Simulation summary

| crystal | symmetry | system | method | remark | result |
|---|---|---|---|---|---|
| monoclinic BaH₂O₄Sn₂ | P2₁/m, #11 | Cl_O, Wyck. 2e, frac. coords [0.53, 0.25, 0.36] | HSE06 | - | transition level ε(−1/+1) measured from the VBM 1.95 eV; transition level ε(−1/+1) measured down from the CBM 0.70 eV |
| Ag2ZnGeTe4 | I-4 | (001) surface, ending in half a plane of AgZn over 2 Te, from the bulk band edges | r2SCAN+rVV10 | - | ionization potential 4.3 eV |
| Sr2Ir(OH)8 | P21/c | (100) surface, ending in H (out of OH) over O, H, O (out of OH) and Sr, from the bulk band edges | r²SCAN | - | electron affinity χ 3.8 eV |
| ZrO2 | Pca21 | interstitial Ni | r2SCAN with HSE06 band edges | further charges may be stable | transition level ε(+3/+4) measured from the VBM 0.82 eV; transition level ε(+3/+4) measured down from the CBM 4.67 eV; transition level ε(+2/+3) measured from the VBM 1.25 eV; transition level ε(+2/+3) measured down from the CBM 4.25 eV; transition level ε(+1/+2) measured from the VBM 2.49 eV; transition level ε(+1/+2) measured down from the CBM 3.00 eV |
| orthorhombic Ca₃O₇Zr₂ (511) surface | Cmcm, #63 | top layer 5 O, then 2 O, from the bulk band edges | r²SCAN | - | ionization potential 6.1 eV |
| orthorhombic Bi₃GaS₆ (130) surface | Cmc2₁, #36 | top layer S, then BiS | r2SCAN+rVV10 | - | shift of the outer S atoms toward the vacuum, relative to the slab midplane 0.15 Å |
| Ga7AlSb8 | F-43m | interstitial Ga, in the growth that favours it most | r2SCAN+rVV10 with HSE06 band edges | further charges may be stable | defect formation energy ΔH_D,q (q = +1, E_F = E_V) 1.21 eV; defect formation energy ΔH_D,q (q = 0, E_F = E_V) 2.13 eV |
| MgBeSn2P4 | I-4 | O on P's site | r2SCAN with HSE06 band edges | - | transition level ε(0/+1) measured from the VBM 0.53 eV; transition level ε(0/+1) measured down from the CBM 1.35 eV; transition level ε(−1/0) measured from the VBM 0.88 eV; transition level ε(−1/0) measured down from the CBM 1.00 eV |
| monoclinic Bi₁₄Mo₅O₃₆ (100) surface | C2, #5 | top layer O, then Bi, O and MoO₂ and, on the other side, top layer O, then Bi | r²SCAN | - | averaged surface energy E_surf 0.40 J/m2; directionally averaged mean tensile surface stress f -0.6 N/m |
| inverse Heusler Fe₂NiSi (111) surface | - | top layer a half layer of Ni, then Si | r²SCAN | - | work function 4.5 eV |
| monoclinic CuC₄N₂H₄Cl₂ (100) surface | C2/m, #12 | top layer 2 H, then Cl, from the bulk band edges | r2SCAN+rVV10 | - | electron affinity χ 4.7 eV |
| Mg0.233Zn0.767SiAs2 | I-42d | random alloy | HSE06 | - | calculated energy gap 1.8 eV |
| BaMn2Si2O7 | C2/c | (001) surface, ending in MnO over O | r2SCAN+U | - | γ_surf 1.0 J/m2 |
| VWP4 | Cm | (001) surface, ending in P over W | r²SCAN | - | work function 5.2 eV |
| trigonal ordered Mg₀.₅Zn₀.₅Se | P3m1, #156 | Nd_Zn, under the most favorable growth conditions for the defect | r2SCAN+rVV10 with HSE06 band edges | - | defect formation energy ΔH_D,q (q = +1, E_F = E_V) -0.59 eV; defect formation energy ΔH_D,q (q = 0, E_F = E_V) 2.15 eV; defect formation energy ΔH_D,q (q = -1, E_F = E_V) 5.36 eV |
| O₃SrTi | - | Niᵢ diffusion, tetragonal, doubly positive | RPA+ on HSE06's orbitals | At the highest saddle the closed shell isn't the lowest electronic state; If the spin changes on the way, to 2 unpaired electrons, the barrier in r2SCAN could be as low as 1.77 eV; If the spin changes on the way, to 2 unpaired electrons, the barrier in HSE06 could be as low as 1.78 eV; this method missed its lab check | E_m (3D) 2.86 eV |
| orthorhombic Na₂O₄U | Pbam, #55 | Va_O⁰, 4h position, fractional coordinates 0.15, 0.82, 0.5, under oxygen-rich conditions | r²SCAN | - | formation energy E_f 4.4 eV |
| CSi | - | Pᵢ diffusion, 4H, singly negative | HSE06 | this method missed its lab check | ΔE_m for migration in the (0 0 1) plane 1.41 eV |
| tetragonal Bi₂F₂OSr₂Ti₂ (001) surface | I4/mmm, #139 | top layer a half layer of Sr, then 2 F and, on the other side, top layer a half layer of Sr, then Bi | r²SCAN | - | averaged surface energy E_surf 0.90 J/m2; directionally averaged mean tensile surface stress f -0.2 N/m |
| calcium ferrite-type Al₂MgO₄ | - | Va_Al, Wyckoff 4c, x = 0.06, y = 0.25, z = 0.38 | r2SCAN with HSE06 band edges | further charges may be stable | zero-phonon line (ZPL) for electron capture at q = -2 4.19 eV; E_rel (e⁻ capture at q = -2) 1.49 eV; average phonon energy for electron capture in charge state -2 78 meV; lower limit of the Huang-Rhys parameter for electron capture at q = -2 19.1; classical ΔE_b for nonradiative electron capture at charge -2 1.22 eV; luminescence band maximum for radiative capture of an electron by the defect with charge -2 2.70 eV |
| cubic Mg₆O₈Ti | Fm-3m, #225 | Mg_Ti | r2SCAN with HSE06 band edges | further charges may be stable | emission FWHM at 300 K for electron capture in charge state -1 0.71 eV |
| cubic double perovskite Ba₂O₆WZn (111) surface | - | top layer a half layer of Zn, then BaO₃, from the bulk band edges | HSE06 | - | electron affinity χ 1.0 eV |
| orthorhombic MnFeP | Pnma | (101) surface, ending in MnP over Mn | r²SCAN | - | mean of the two principal surface stresses (tension positive) 0.9 N/m |
| La2TiVO6 | P21/c | (010) surface, ending in O over O and La, from the bulk band edges | HSE06 | - | electron affinity χ 2.1 eV |